At the r2SCAN level, S substituting for As in Li4SrAs2 (R-3m) (1 in 14) shows a lattice parameter a of 4.379 Å, a c-axis lattice parameter of 24.09 Å, an average distance from the dopant site to its 7 nearest neighbors of 2.699 Å and a change in average atomic volume of -0.847 %.

According to PBEsol+D3(BJ), a substitutional Si impurity at the As site (6-fold site) in a sheet of As2Se3 (Si doping level: 12.5%) (remark: doubtful) has a WF of 4.53 eV.